Computed values

| Compound | Space group | Method | Remark | Result |
|---|---|---|---|---|
| AlGaAs2(110) contacted by Pd2Ge | - | r2SCAN with HSE06 band edges | this method failed a lab check: a barrier's change between two contacts on one III–V crystal; this method failed a lab check: a barrier's change between two nitrides or other such compounds on Si or Ge | electron barrier 0.934 eV; hole barrier 0.805 eV |
| Fm-3m Al(100) on F-43m BN(110) | - | r2SCAN+rVV10 | - | shortest distance across 1.92 Å; interface dipole -1.03 eV |
| P63/mmc Zr(0001) on R-3m NaLuS2(0001), fit 3 | - | r2SCAN+rVV10 | this method failed a lab check: work of separation | work of separation 0.418 J/m² |
| (100)-oriented Ca2Ga2S3Se2 surface | Pbca | r²SCAN | - | surface energy 0.38 J/m² |
| hexagonal zinc oxide (10-10)/pyroxene-type BiGaO3(010) interface, lattice match 3 | - | r2SCAN+rVV10 with HSE06 band edges | - | valence offset (film less substrate) -0.329 eV; conduction offset (film less substrate) -0.749 eV |
| a-Mg2Sc2O5 gate dielectric on gallium nitride | - | r²SCAN | a learned potential made the glass | insulator density 3.30 g/cm³; insulator's optical permittivity 3.54 |
| Sr5Si3 on Si(001) | - | r²SCAN | - | interface energy 0.216 J/m² |
| 1L-SrFI/1L-tin diselenide | - | r2SCAN+rVV10 | - | binding energy 9.99 meV/Å²; spacing 3.72 Å; interface dipole -0.0602 eV |
| rhombohedral RbLaS2(10-14) with a tetragonal InGaSb2(100) [zincblende (110)] overlayer | - | r2SCAN+rVV10 | - | work of separation 0.422 J/m²; shortest distance across 2.64 Å; interface dipole 1.30 eV |
| Ima2 Sr2In2O5(100) on Fm-3m GeTe(100) | - | r2SCAN+rVV10 with HSE06 band edges | - | valence offset (film less substrate) -2.26 eV; conduction offset (film less substrate) -0.246 eV |
| fcc copper(111) with an orthorhombic scandium digermanide (010) overlayer, lattice match 3 | - | r2SCAN+rVV10 | - | work of separation 2.94 J/m²; shortest distance across 2.37 Å; contact potential 0.248 eV |
| fcc copper(110) with a tetragonal tantalum dioxide (100) overlayer, lattice match 3 | - | r2SCAN+rVV10 | - | work of separation 0.925 J/m²; shortest distance across 1.93 Å; contact potential -0.130 eV |
| MoSeTe on InSe | - | r2SCAN+rVV10 with HSE06 band edges | - | electron barrier from the lower sheet into the upper 0.619 eV |
| Fe4Si2Zr | Pnnm | r²SCAN | - | shear modulus 75 GPa; Young's modulus 193 GPa |
| FeZr deposited on a-HfO2 | - | r²SCAN | a learned potential made the glass | work function of the parted electrode 3.35 eV; unrelaxed work of separation 3.44 J/m² |
| Pbam PbZrO3(100) on F-43m AgI(110) | - | r2SCAN+rVV10 | - | work of separation 0.396 J/m²; shortest distance across 2.31 Å; interface dipole -0.974 eV |